Simulation summary

formula & symmetry & method & result & measured \\
\hline
Hf$_{3}$Pt$_{2}$Si$_{3}$ & Cmcm, no. 63 & SevenNet-0 (machine-learned potential) & shear modulus (Hill average) 36.07 GPa; Young's modulus (Hill average) 100.8 GPa; Poisson's ratio (Hill average) 0.397; longitudinal speed of sound in a polycrystal 4.130 km/s; transverse speed of sound in a polycrystal 1.707 km/s; elastic Debye temperature 223.9 K & - \\
ZnTe & P6422 & PET-OMat-S (machine-learned potential) & shear modulus (Hill average) 26.23 GPa; Young's modulus (Hill average) 66.28 GPa; energy relative to the wurtzite structure 134.6 meV/atom; Poisson's ratio (Hill average) 0.263; longitudinal speed of sound in a polycrystal 3.679 km/s; transverse speed of sound in a polycrystal 2.085 km/s & ZnTe (F-43m): shear modulus = 23.5 GPa, Young's modulus = 61.1 GPa, Poisson's ratio = 0.3, longitudinal speed of sound = 3.8 km/s (298 K) \\
InGaPSb & R3m, no. 160 & DFT-PBE & shear modulus (Hill average) 29.77 GPa; Young's modulus (Hill average) 74.81 GPa; elastic constant C11 96.87 GPa; elastic constant C12 31.67 GPa; elastic constant C13 24.68 GPa; elastic constant C33 105.2 GPa & - \\
Ti$_{3}$Mo$_{3}$Si$_{4}$ & Amm2, no. 38 & PET-MAD-S 1.6 (machine-learned potential) & shear modulus (Hill average) 116.7 GPa; Young's modulus (Hill average) 287.3 GPa & - \\